{"compound": "vacant O site near the boundary between non-crystalline Al2O3 and non-crystalline In3GaZn2O8", "system": "1.4 Å into the amorphous Al2O3 from interface 2, at a site bonded to 3 Al", "method": "HSE06", "remark": "one site in one model; this method missed its lab check", "Fermi contact coupling of 27Al at the atom carrying the most spin, charge state +1 [MHz]": 443.5}
{"compound": "near-interfacial V_O defect containing 2 added H atoms, a-Al2O3 on a-SiO2", "system": "2.1 Å into the amorphous Al2O3 from interface 1", "method": "HSE06", "remark": "one site in one model; this method missed its lab check", "Fermi contact coupling of 27Al at the atom carrying the most spin, charge state +1 [MHz]": 615.3}